At the PBEsol+DMFT level, V₇Cu (Im3̄m, No. 229) shows a largest lasting magnetic moment of any d shell in the paramagnetic regime of 0.415 Bohr magnetons, a max. instantaneous d moment of 1.959 Bohr magnetons and a quasiparticle mass enhancement factor m*/m_b of 1.396.

At the PBEsol+DMFT level, Heusler TaCo₂Ga ((001) biaxial strain, ε = -1.2%) shows a largest lasting magnetic moment of any d shell in the paramagnetic regime of 0.476 Bohr magnetons, a max. instantaneous d moment of 1.457 Bohr magnetons and a quasiparticle mass enhancement factor m*/m_b of 1.845.